First-principles data

At the optB88-vdW//rev-vdW-DF2 level, the reaction Ni(cyclo[C(CHCH3)CHCHCHCH])* → Ni* + cyclo[C(CHCH3)CHCHCHCH]* on Ni/Si-terminated NiSi(111) (remark: the same calculation in rev-vdW-DF2 missed its lab check; the saddle has no imaginary mode on a rigid slab; the surface itself rearranges; the saddle is mainly another motion than the bond's breaking) shows an activation barrier from the adsorbed reactant of 0.99 eV. At the r2SCAN meta-GGA level, the 4H polytype of SiC (P6₃mc) in which gallium occupies 1.56% of the silicon sites (7.6×10²⁰ dopants per cm³) (periodically repeated neutral dopants, h site coordinated by 4 C, r2SCAN lattice constants of the pristine host, site symmetry 3m, no SOC) (remark: not checked against measurements; another form is close in energy, and other methods may prefer it) shows a shift of the valence band edge on doping (aligned at the host's cores) of 0.097 eV, a spectral weight kept by the valence band edge of 85 %, a share of the valence band edge on Ga of 3.6 %, a shift of the conduction band edge on doping (aligned at the host's cores) of 0.056 eV, a spectral weight kept by the conduction band edge of 99 % and a share of the conduction band edge on Ga of 0.5 %.